Simulation summary

formula  case  method  remark  result
gas-phase abstraction Ni(tmeda)Cl2 + CH3 → Ni(tmeda)Cl + CH3Cl  tmeda: tetramethylethylenediamine  transition-state theory with Eckart tunneling on ωB97M-V//ωB97X-D3(BJ)  not checked against measurements; spin-contaminated; a far lower saddle may exist  log₁₀[k∞(100 °C)/(cm³ molec⁻¹ s⁻¹)] -23.5; log₁₀[k∞(200 °C)/(cm³ molec⁻¹ s⁻¹)] -21.4; log₁₀[k∞(300 °C)/(cm³ molec⁻¹ s⁻¹)] -20.1; log₁₀[k∞(400 °C)/(cm³ molec⁻¹ s⁻¹)] -19.1
reaction of HfCl4 with H2O2 to form Hf(OOH)Cl3 and HCl in the gas phase  -  transition-state theory with Eckart tunneling on CCSD(T)//ωB97X-D3(BJ)  the same calculation in ωB97M-V missed its lab check on rates; its basis overbinds saddles with such heavy atoms, so the barrier is probably too low  log₁₀[k∞(100 °C)/(cm³ molec⁻¹ s⁻¹)] -13.4; log₁₀[k∞(200 °C)/(cm³ molec⁻¹ s⁻¹)] -13.5; log₁₀[k∞(300 °C)/(cm³ molec⁻¹ s⁻¹)] -13.6; log₁₀[k∞(400 °C)/(cm³ molec⁻¹ s⁻¹)] -13.6
gas-phase protolysis Ir(MeCp)(chd) + CH3OH → Ir(CH3O)(chd) + MeCpH  MeCpH: 1-methylcyclopentadiene, chd: 1,3-cyclohexadiene  transition-state theory with Eckart tunneling on ωB97M-V//ωB97X-D3(BJ)  this method missed its lab check on rates  log₁₀[k∞(100 °C)/(cm³ molec⁻¹ s⁻¹)] -35.4; log₁₀[k∞(200 °C)/(cm³ molec⁻¹ s⁻¹)] -31.0; log₁₀[k∞(300 °C)/(cm³ molec⁻¹ s⁻¹)] -28.1; log₁₀[k∞(400 °C)/(cm³ molec⁻¹ s⁻¹)] -26.0
gas-phase protolysis Ru(EtCp)(dmpd) + HCl → Ru(EtCp)Cl + Hdmpd  Hdmpd: 2,4-dimethyl-1,3-pentadiene, dmpd: 2,4-dimethylpentadienyl  transition-state theory with Eckart tunneling on PW6B95-D3(BJ)//ωB97X-D3(BJ)  the same calculation in ωB97M-V missed its lab check on rates  log₁₀[k∞(100 °C)/(cm³ molec⁻¹ s⁻¹)] -19.9; log₁₀[k∞(200 °C)/(cm³ molec⁻¹ s⁻¹)] -18.5; log₁₀[k∞(300 °C)/(cm³ molec⁻¹ s⁻¹)] -17.7; log₁₀[k∞(400 °C)/(cm³ molec⁻¹ s⁻¹)] -17.0
reaction of SiHCl3 with HCl to form SiCl4 and H2 in the gas phase  -  transition-state theory with Eckart tunneling on CCSD(T)//ωB97X-D3(BJ)  the same calculation in ωB97M-V missed its lab check on rates  log₁₀[k∞(100 °C)/(cm³ molec⁻¹ s⁻¹)] -39.5; log₁₀[k∞(200 °C)/(cm³ molec⁻¹ s⁻¹)] -33.9; log₁₀[k∞(300 °C)/(cm³ molec⁻¹ s⁻¹)] -30.2; log₁₀[k∞(400 °C)/(cm³ molec⁻¹ s⁻¹)] -27.6
gas-phase abstraction Rh(cod)Cp + OH → Rh(cyclo[CH2CH2CHCHCH2CHCHCH])Cp + H2O  cod: 1,5-cyclooctadiene  transition-state theory with Eckart tunneling on r²SCAN-D4//ωB97X-D3(BJ)  not checked against measurements  log₁₀[k∞(100 °C)/(cm³ molec⁻¹ s⁻¹)] -10.8; log₁₀[k∞(200 °C)/(cm³ molec⁻¹ s⁻¹)] -11.3; log₁₀[k∞(300 °C)/(cm³ molec⁻¹ s⁻¹)] -11.5; log₁₀[k∞(400 °C)/(cm³ molec⁻¹ s⁻¹)] -11.7
the gas-phase protolysis Ru(EtCp)(dmpd) + HCOOH → Ru(EtCp)(HCOO) + Hdmpd  Hdmpd: 2,4-dimethyl-1,3-pentadiene, dmpd: 2,4-dimethylpentadienyl  transition-state theory with Eckart tunneling on ωB97M-V//ωB97X-D3(BJ)  this method missed its lab check on rates; part of the path wasn't followed, so the barrier may be higher  log₁₀[k∞(100 °C)/(cm³ molec⁻¹ s⁻¹)] -24.9; log₁₀[k∞(200 °C)/(cm³ molec⁻¹ s⁻¹)] -22.8; log₁₀[k∞(300 °C)/(cm³ molec⁻¹ s⁻¹)] -21.4; log₁₀[k∞(400 °C)/(cm³ molec⁻¹ s⁻¹)] -20.4
the gas-phase reaction Hf(MeCp)2(CH3)2 + Si(NH2)4 → Hf(MeCp)2(CH3)(NH2) + Si(CH3)(NH2)3  second reactant: a molecular model of an amino group; surface modeled: silicon nitride  transition-state theory with Eckart tunneling on ωB97M-V//ωB97X-D3(BJ)  not checked against measurements; another of the model's groups binds in the highest saddle, which may lie too low; part of the path wasn't followed, so the barrier may be higher  log₁₀[k∞(100 °C)/(cm³ molec⁻¹ s⁻¹)] -29.7; log₁₀[k∞(200 °C)/(cm³ molec⁻¹ s⁻¹)] -27.0; log₁₀[k∞(300 °C)/(cm³ molec⁻¹ s⁻¹)] -25.3; log₁₀[k∞(400 °C)/(cm³ molec⁻¹ s⁻¹)] -24.1
RhCl(CO) + CH4 → RhH(CH3)Cl(CO) (gas phase, oxidative addition)  -  transition-state theory with Eckart tunneling on ωB97M-V//ωB97X-D3(BJ)  this method missed its lab check on rates; needs a change of spin, so may be far slower; may be far slower at low pressure  log10 of the HPL rate coefficient (cm³ molecule⁻¹ s⁻¹) on the singlet PES at 100 °C -14.7; log10 of the HPL rate coefficient (cm³ molecule⁻¹ s⁻¹) on the singlet PES at 200 °C -14.2; log10 of the HPL rate coefficient (cm³ molecule⁻¹ s⁻¹) on the singlet PES at 300 °C -13.8; log10 of the HPL rate coefficient (cm³ molecule⁻¹ s⁻¹) on the singlet PES at 400 °C -13.5
gas-phase oxygen atom transfer reaction VOCl3 + CO → VCl3 + CO2  -  transition-state theory with Eckart tunneling on ωB97M-V//ωB97X-D3(BJ)  this method missed its lab check on rates; spin-contaminated; part of the path wasn't followed, so the barrier may be higher; needs a change of spin, so may be far slower  log10 of the HPL rate coefficient (cm³ molecule⁻¹ s⁻¹) on the singlet PES at 100 °C -33.7; log10 of the HPL rate coefficient (cm³ molecule⁻¹ s⁻¹) on the singlet PES at 200 °C -29.3; log10 of the HPL rate coefficient (cm³ molecule⁻¹ s⁻¹) on the singlet PES at 300 °C -26.3; log10 of the HPL rate coefficient (cm³ molecule⁻¹ s⁻¹) on the singlet PES at 400 °C -24.2
the gas-phase abstraction SiH2Cl2 + CF3 → SiHCl2 + CHF3  -  transition-state theory with Eckart tunneling on ωB97M-V//ωB97X-D3(BJ)  -  log₁₀[k∞(100 °C)/(cm³ molec⁻¹ s⁻¹)] -15.7; log₁₀[k∞(200 °C)/(cm³ molec⁻¹ s⁻¹)] -15.2; log₁₀[k∞(300 °C)/(cm³ molec⁻¹ s⁻¹)] -14.8; log₁₀[k∞(400 °C)/(cm³ molec⁻¹ s⁻¹)] -14.5
the gas-phase ligand exchange SiH3N(CH3)2 + SiCl4 → SiH2ClN(CH3)2 + SiHCl3  -  transition-state theory with Eckart tunneling on ωB97M-V//ωB97X-D3(BJ)  not checked against measurements  log₁₀[k∞(100 °C)/(cm³ molec⁻¹ s⁻¹)] -35.2; log₁₀[k∞(200 °C)/(cm³ molec⁻¹ s⁻¹)] -31.0; log₁₀[k∞(300 °C)/(cm³ molec⁻¹ s⁻¹)] -28.2; log₁₀[k∞(400 °C)/(cm³ molec⁻¹ s⁻¹)] -26.3
gas-phase reaction H2O + Si(OH)3(Si(OH)3) → SiH(OH)3 + Si(OH)4  second reactant: a molecular model of an oxygen vacancy, which is an Si-Si bond; surface modeled: silica  transition-state theory with Eckart tunneling on r²SCAN-D4//ωB97X-D3(BJ)  not checked against measurements  log₁₀[k∞(100 °C)/(cm³ molec⁻¹ s⁻¹)] -30.7; log₁₀[k∞(200 °C)/(cm³ molec⁻¹ s⁻¹)] -27.3; log₁₀[k∞(300 °C)/(cm³ molec⁻¹ s⁻¹)] -25.0; log₁₀[k∞(400 °C)/(cm³ molec⁻¹ s⁻¹)] -23.3
gas-phase reaction Hf(CH3O)(MeCp)2(CH3) + Si(NH2)4 → Hf(CH3O)(MeCp)2(NH2) + Si(CH3)(NH2)3  second reactant: a molecular model of an amino group; surface modeled: silicon nitride  transition-state theory with Eckart tunneling on PBE0-D3(BJ)//ωB97X-D3(BJ)  not checked against measurements; another of the model's groups binds in the highest saddle, which may lie too low; part of the path wasn't followed, so the barrier may be higher  log₁₀[k∞(100 °C)/(cm³ molec⁻¹ s⁻¹)] -31.7; log₁₀[k∞(200 °C)/(cm³ molec⁻¹ s⁻¹)] -28.6; log₁₀[k∞(300 °C)/(cm³ molec⁻¹ s⁻¹)] -26.6; log₁₀[k∞(400 °C)/(cm³ molec⁻¹ s⁻¹)] -25.1
gas-phase reaction CH3CH2OH + Si(OCH3)(OSiH3)3 → Si(OH)(OSiH3)3 + CH3CH2OCH3  second reactant: a molecular model of a methoxy group; surface modeled: silica  transition-state theory with Eckart tunneling on r²SCAN-D4//ωB97X-D3(BJ)  not checked against measurements  log₁₀[k∞(100 °C)/(cm³ molec⁻¹ s⁻¹)] -49.5; log₁₀[k∞(200 °C)/(cm³ molec⁻¹ s⁻¹)] -42.3; log₁₀[k∞(300 °C)/(cm³ molec⁻¹ s⁻¹)] -37.6; log₁₀[k∞(400 °C)/(cm³ molec⁻¹ s⁻¹)] -34.2
exchange reaction Co(CH2CHCH2)(CO)3(g) + BH3(g) → CoH(CO)3(g) + BH2CH2CHCH2(g)  -  transition-state theory with Eckart tunneling on ωB97M-V//ωB97X-D3(BJ)  not checked against measurements  log₁₀[k∞(100 °C)/(cm³ molec⁻¹ s⁻¹)] -20.4; log₁₀[k∞(200 °C)/(cm³ molec⁻¹ s⁻¹)] -19.0; log₁₀[k∞(300 °C)/(cm³ molec⁻¹ s⁻¹)] -18.0; log₁₀[k∞(400 °C)/(cm³ molec⁻¹ s⁻¹)] -17.2